[DFT-r2SCAN] SrPdGe3 [I4mm]: wavelength (dip in reflectance) = 520 nm, reflectance (dip in reflectance) = 47 %